Calculated properties

Na6Fe2(CO3)4(SO4) (Fddd)
functional: r2SCAN+U
principal EFG component V_zz at the Fe site: 17.6 ×10²¹ V/m²
asymmetry parameter of the electric field gradient at Fe: 0.50
principal EFG component V_zz at the C site: 3.10 ×10²¹ V/m²
asymmetry parameter of the electric field gradient at C: 0.08
principal EFG component V_zz at the S site: 0.013 ×10²¹ V/m²
asymmetry parameter of the electric field gradient at S: 0.82

Ba2ScGaTe5 (Cmc21)
functional: r2SCAN+rVV10
principal EFG component V_zz at the Sc site: 0.85 ×10²¹ V/m²
asymmetry parameter of the electric field gradient at Sc: 0.80
size of the Sc NMR quadrupolar coupling C_Q: 4.52 MHz
highest nuclear quadrupole resonance frequency of scandium: 0.902 MHz
principal EFG component V_zz at the Ga site: -3.89 ×10²¹ V/m²
asymmetry parameter of the electric field gradient at Ga: 0.62

TcP2O7 (P21)
functional: r²SCAN
principal EFG component V_zz at the Tc site: -1.09 ×10²¹ V/m²
asymmetry parameter of the electric field gradient at Tc: 0.65
size of the Tc NMR quadrupolar coupling C_Q: 3.39 MHz
highest nuclear quadrupole resonance frequency of technetium: 0.544 MHz

K3Ac(BO3)2 (P-3m1)
functional: r²SCAN
principal EFG component V_zz at the O site: -5.61 ×10²¹ V/m²
asymmetry parameter of the electric field gradient at O: 0.61
size of the O NMR quadrupolar coupling C_Q: 3.47 MHz
highest nuclear quadrupole resonance frequency of oxygen: 0.980 MHz

Mg5Pt2Bi2 (Cmce)
functional: r²SCAN
principal EFG component V_zz at the Bi site: -18.9 ×10²¹ V/m²
asymmetry parameter of the electric field gradient at Bi: 0.70
size of the Bi NMR quadrupolar coupling C_Q: 193 MHz
highest nuclear quadrupole resonance frequency of bismuth: 30.8 MHz

(C2H6OS)(CH2Cl2) (P-1)
functional: r2SCAN+rVV10
principal EFG component V_zz at the O site: 16.5 ×10²¹ V/m²
asymmetry parameter of the electric field gradient at O: 0.26
size of the O NMR quadrupolar coupling C_Q: 10.2 MHz
highest nuclear quadrupole resonance frequency of oxygen: 3.02 MHz
principal EFG component V_zz at the S site: -19.9 ×10²¹ V/m²
asymmetry parameter of the electric field gradient at S: 0.27

Sc2ZrS3 (P63/mmc)
functional: r²SCAN
principal EFG component V_zz at the Sc site: -0.15 ×10²¹ V/m²
asymmetry parameter of the electric field gradient at Sc: 0.00
size of the Sc NMR quadrupolar coupling C_Q: 0.819 MHz
highest nuclear quadrupole resonance frequency of scandium: 0.175 MHz
principal EFG component V_zz at the Zr site: 2.50 ×10²¹ V/m²
asymmetry parameter of the electric field gradient at Zr: 0.00

LaPdPt2Si2 (P-3m1)
functional: r²SCAN
principal EFG component V_zz at the La site: -5.35 ×10²¹ V/m²
asymmetry parameter of the electric field gradient at La: 0.00
size of the La NMR quadrupolar coupling C_Q: 26.6 MHz
highest nuclear quadrupole resonance frequency of lanthanum: 5.71 MHz
principal EFG component V_zz at the Pd site: 1.64 ×10²¹ V/m²
asymmetry parameter of the electric field gradient at Pd: 0.00

CuV4S8 (F-43m)
functional: r²SCAN
principal EFG component V_zz at the Cu site: 0.00 ×10²¹ V/m²
principal EFG component V_zz at the V site: 0.02 ×10²¹ V/m²

SrCa2Mg2Ga2 (R-3m)
functional: r²SCAN
principal EFG component V_zz at the Sr site: -1.82 ×10²¹ V/m²
asymmetry parameter of the electric field gradient at Sr: 0.00
size of the Sr NMR quadrupolar coupling C_Q: 13.4 MHz
highest nuclear quadrupole resonance frequency of strontium: 2.23 MHz
principal EFG component V_zz at the Ca site: 0.14 ×10²¹ V/m²
asymmetry parameter of the electric field gradient at Ca: 0.00

La2MgO2Se2 (P-4m2)
functional: r²SCAN
principal EFG component V_zz at the La site: 8.74 ×10²¹ V/m²
asymmetry parameter of the electric field gradient at La: 0.28
size of the La NMR quadrupolar coupling C_Q: 43.5 MHz
highest nuclear quadrupole resonance frequency of lanthanum: 9.25 MHz
principal EFG component V_zz at the Mg site: -0.37 ×10²¹ V/m²
asymmetry parameter of the electric field gradient at Mg: 0.00

K5PaS5 (C2/m)
functional: r2SCAN+rVV10
principal EFG component V_zz at the Pa site: 38.9 ×10²¹ V/m²
asymmetry parameter of the electric field gradient at Pa: 0.17

Ca6MgIn5 (Cmmm)
functional: r²SCAN
principal EFG component V_zz at the Mg site: 0.33 ×10²¹ V/m²
asymmetry parameter of the electric field gradient at Mg: 0.33
size of the Mg NMR quadrupolar coupling C_Q: 1.61 MHz
highest nuclear quadrupole resonance frequency of magnesium: 0.473 MHz

MgRh2Ga2 (P4/mbm)
functional: r²SCAN
principal EFG component V_zz at the Mg site: 3.06 ×10²¹ V/m²
asymmetry parameter of the electric field gradient at Mg: 0.00
size of the Mg NMR quadrupolar coupling C_Q: 14.7 MHz
highest nuclear quadrupole resonance frequency of magnesium: 4.41 MHz
principal EFG component V_zz at the Rh site: -4.26 ×10²¹ V/m²
asymmetry parameter of the electric field gradient at Rh: 0.87

TlSn(SO4)2 (R-3)
functional: r²SCAN
principal EFG component V_zz at the Tl site: 6.38 ×10²¹ V/m²
asymmetry parameter of the electric field gradient at Tl: 0.00
principal EFG component V_zz at the Sn site: -1.37 ×10²¹ V/m²
asymmetry parameter of the electric field gradient at Sn: 0.00
principal EFG component V_zz at the S site: -2.66 ×10²¹ V/m²
asymmetry parameter of the electric field gradient at S: 0.00

Sr3SnBi4 (Pmn21)
functional: r2SCAN+rVV10
principal EFG component V_zz at the Sn site: 6.40 ×10²¹ V/m²
asymmetry parameter of the electric field gradient at Sn: 0.07